{"compound": "Cl substituting for Si at the metastable form of the coincidence interface of tetragonal MoSi2(110) with O-terminated α-quartz SiO2(0001)", "system": "area per solute 1.59 nm², supercell with 9:7 surface cells, rotation angle 19°, in-plane strains in SiO₂ of 4.4% and 4%", "method": "r²SCAN", "remark": "not checked against measurements; an idealized interface, with no sites tried inside the SiO2; the partner has distorted; the clean interface may be only metastable; the host has moments that may be an artifact; the conductor would break within itself first; the fracture surfaces are metastable; the bare oxygen-rich face may have a lower form", "bulk-to-free-surface segregation energy of a substitutional solute, bulk MoSi₂ to MoSi₂ fracture surface (negative ⇒ segregation favoured) [eV]": -6.80}
{"compound": "P_Si substitutional defect at the coincidence-site interface of tetragonal-phase MoSi₂(110) and Ti-terminated TiN(111)", "system": "area per solute 0.71 nm², supercell with 4:9 surface cells, rotation angle 0.1°, in-plane strains in TiN of 0.9% and 0.6%", "method": "r²SCAN", "remark": "not checked against measurements; an idealized interface, with no sites tried inside the TiN; the conductor would break within itself first", "energy change on moving a substitutional solute atom from bulk MoSi₂ to the TiN fracture surface [eV]": -1.40}
{"compound": "C substituting for Si at the coincidence interface of tetragonal MoSi2(110) with β-Si3N4(0001)", "system": "area per solute 0.53 nm², supercell with 3:1 surface cells, rotation angle 29.9°, in-plane strains in Si₃N₄ of 3.1% and 2.8%", "method": "r²SCAN", "remark": "not checked against measurements; an idealized interface, with no sites tried inside the Si3N4; the fracture surfaces are metastable", "bulk-to-free-surface segregation energy of a substitutional solute, bulk MoSi₂ to MoSi₂ fracture surface (negative ⇒ segregation favoured) [eV]": -1.60}